When substitutional N on the O site (site 1 of 2) in strontium zincate (space group Pna2₁, orthorhombic) (sublattice concentration 1/16) is calculated with r2SCAN meta-GGA (remark: doubtful: the cells may differ in a second way, such as a distortion that only some of them made, so their differences needn't come from the stated change), the a-axis lattice constant is 6.270 Å, the b lattice parameter is 6.669 Å, the c lattice constant is 5.791 Å, the average bond length at the dopant site (2 nearest neighbors) is 1.979 Å and the relative change in volume per atom is -3.720 %.
When a (100) film of MoCo2Pt (about 7 Å thick) is calculated with DFT (PBEsol), the a-axis lattice constant is 3.651 Å, the b lattice parameter is 7.545 Å, the average nearest-neighbor distance is 2.461 Å and the vertical distance between the top and bottom atoms is 5.521 Å.
We ran r2SCAN meta-GGA on Mn2PtNi5 (space group Pbam) and found that its a-axis lattice constant is 5.130 Å, its b lattice parameter is 10.26 Å and its c lattice constant is 3.617 Å.
When Pd3Au4Bi (space group I4/mmm) is calculated with r2SCAN meta-GGA, the a-axis lattice constant is 4.104 Å and the c lattice constant is 16.84 Å.
When MnAu₂Ga (space group Fm-3m, cubic) is calculated with r2SCAN meta-GGA, the a-axis lattice constant is 6.407 Å.
When WPtAl (space group I-4m2, tetragonal) is calculated with r2SCAN meta-GGA, the a-axis lattice constant is 4.083 Å and the c lattice constant is 21.94 Å.
When substitutional Y on the Cr site in A15 Cr₃Rh (sublattice concentration 1/24) is calculated with r2SCAN meta-GGA (remark: doubtful), the a-axis lattice constant is 4.827 Å, the average bond length at the dopant site (14 nearest neighbors) is 2.928 Å and the relative change in volume per atom is 16.02 %.
We ran DFT (PBEsol) on cubic lanthanum sesquioxide and found that its a-axis lattice constant is 11.28 Å. In experiments on it, a = 11.4 Å (Mn2O3 type, low-temperature form).
We ran r2SCAN meta-GGA on substitutional C on the P site in AgCu₂PS₄ (space group Pmn2₁, orthorhombic) (C doping level: 12.5%) and found that its a-axis lattice constant is 7.595 Å, its b lattice parameter is 6.226 Å, its c lattice constant is 6.158 Å, its average bond length at the dopant site (4 nearest neighbors) is 1.862 Å and its relative change in volume per atom is -1.430 %.
We ran r2SCAN meta-GGA on Sn substituting for Ta (11-fold site) in α-Ta5Si3 (space group I4/mcm) (10% Sn) and found that its a-axis lattice constant is 6.562 Å, its c lattice constant is 11.99 Å, its average bond length at the dopant site (11 nearest neighbors) is 2.926 Å and its relative change in volume per atom is 2.139 %.
When NbPt₇ (space group C2/m, monoclinic) is calculated with r2SCAN meta-GGA, the a-axis lattice constant is 8.901 Å, the b lattice parameter is 3.916 Å and the c lattice constant is 7.958 Å.
We ran r2SCAN meta-GGA on substitutional Mo on the Zr site (3-fold site) in Zr₃GeN₂ (space group P6₃/mmc, hexagonal) (sublattice concentration 1/18) and found that its a-axis lattice constant is 3.230 Å, its c lattice constant is 19.05 Å, its average bond length at the dopant site (3 nearest neighbors) is 2.259 Å and its relative change in volume per atom is -1.126 %.